DFT results

With r2SCAN+rVV10, we obtain for a vacuum-separated HfO2 (001) slab containing 6 cation planes and constructed from the non-centrosymmetric orthorhombic structure (space group Pca2_1) (polar axis [001], 1 × (O → NH) per side per 26 Å², surfaces named by the polarization before relaxation) (remark: not checked against measurements; the film left that phase as it relaxed, and what it became depends on the search) a separation of cation layers 1 and 2 (layer 1 at the face with positive polarization charge) of 2.618 Å, a separation of cation layers 2 and 3 (layer 1 at the face with positive polarization charge) of 2.635 Å, a separation of cation layers 3 and 4 (layer 1 at the face with positive polarization charge) of 2.630 Å, a separation of cation layers 4 and 5 (layer 1 at the face with positive polarization charge) of 2.635 Å and a separation of cation layers 5 and 6 (layer 1 at the face with positive polarization charge) of 2.618 Å.
With r2SCAN+rVV10, we obtain for a free-standing (111) film of 5 cation layers cut from monoclinic (P21/c) ZrO2 (1×2 cell, bare) (remark: not checked against measurements) a cation layer 1–2 spacing (surface layer = 1, avg. of both sides) of 2.832 Å and a cation layer 2–3 spacing (surface layer = 1, avg. of both sides) of 2.846 Å.
With r2SCAN+rVV10, we obtain for an isolated slab of 4 cation layers cleaved from bulk rutile SnO2 (P42/mnm) along the (110) plane (ε_∥ = +2% (biaxial), no surface passivation) (remark: not checked against measurements) a cation layer 1–2 spacing (surface layer = 1, avg. of both sides) of 3.383 Å and a cation layer 2–3 spacing (surface layer = 1, avg. of both sides) of 3.324 Å.
With r2SCAN+rVV10, we obtain for an isolated slab of 6 cation layers cut parallel to the (100) plane of β-Ga2O3 (space group C2/m) (indexing cell: 12.2 × 3.0 × 5.8 Å, in-plane lattice: relaxed, reference area: as cut, surfaces: bare) (remark: not checked against measurements) a cation layer 1–2 spacing (surface layer = 1, avg. of both sides) of 2.990 Å, a cation layer 2–3 spacing (surface layer = 1, avg. of both sides) of 2.984 Å and a cation layer 3–4 spacing (surface layer = 1, avg. of both sides) of 2.993 Å.
Calculations on a vacuum-separated Hf0.5Zr0.5O2 (011) slab containing 6 cation planes and constructed from the non-centrosymmetric orthorhombic structure (space group Pca2_1) (polarized along c, alternating planes of hafnium and zirconium, F⁻ attached to the positive face and fluorine substituted for oxygen on the negative face, 1 of each per 37 Å²) with r2SCAN+rVV10 (remark: not checked against measurements) yield a separation of cation layers 1 and 2 (layer 1 at the face with positive polarization charge) of 1.390 Å, a separation of cation layers 2 and 3 (layer 1 at the face with positive polarization charge) of 1.988 Å, a separation of cation layers 3 and 4 (layer 1 at the face with positive polarization charge) of 1.721 Å, a separation of cation layers 4 and 5 (layer 1 at the face with positive polarization charge) of 1.887 Å and a separation of cation layers 5 and 6 (layer 1 at the face with positive polarization charge) of 1.604 Å.
Calculations on an unsupported w-GaN(0001) film (P6_3mc, 6 cation layers) (NH2⁻/H⁺ adsorbed on the positive/negative polar surface, 3 of each per 2×2 supercell of area 35 Å²) with r2SCAN+rVV10 (remark: not checked against measurements) yield a separation of cation layers 1 and 2 (layer 1 at the face with positive polarization charge) of 2.601 Å, a separation of cation layers 2 and 3 (layer 1 at the face with positive polarization charge) of 2.593 Å, a separation of cation layers 3 and 4 (layer 1 at the face with positive polarization charge) of 2.592 Å, a separation of cation layers 4 and 5 (layer 1 at the face with positive polarization charge) of 2.592 Å and a separation of cation layers 5 and 6 (layer 1 at the face with positive polarization charge) of 2.598 Å.
With r2SCAN+rVV10, we obtain for an isolated slab of 6 cation layers cleaved from bulk rutile GeO2 (P42/mnm) along the (101) plane (pristine surface) (remark: not checked against measurements) a cation layer 1–2 spacing (surface layer = 1, avg. of both sides) of 2.407 Å, a cation layer 2–3 spacing (surface layer = 1, avg. of both sides) of 2.418 Å and a cation layer 3–4 spacing (surface layer = 1, avg. of both sides) of 2.405 Å.
With r2SCAN+rVV10, we obtain for an isolated slab of 2 cation layers cleaved from bulk rutile TiO2 (P42/mnm) along the (100) plane (pristine surface) (remark: not checked against measurements; the film left that phase as it relaxed, and what it became depends on the search) a cation layer 1–2 spacing (surface layer = 1, avg. of both sides) of 1.981 Å.